Computed values

I-doped Ru(0001) (one substitutional I in the topmost layer), I moves off-site on relaxation | rev-vdW-DF2 (remark: this method missed its lab check on pure metals) | substitution energy of I for Ru (I referenced to gas-phase HI minus ½ H2, Ru to solid Ru): -1.11 eV | E_seg (vs. equivalent site 4.2 Å deep, negative when this site is preferred): -4.69 eV